adsorbate-free Ta(110), surface Ta atom (bonded to 10 Ta, and to F of the adsorbate; 0.1 Å above the adsorbate-free surface's top heavy atom; one of 2 alike) beside reacted HF (split into F (on Ta) and H (on Ta)), areal coverage of 0.81 per square nanometer by r2SCAN on r2SCAN+rVV10 geometries (remark: other products may be lower) → initial-state Bader charge of Ta (no core hole) 0.10 e, Bader atomic charge q(Ta) in the core-hole final state, hole charge counted -0.56 e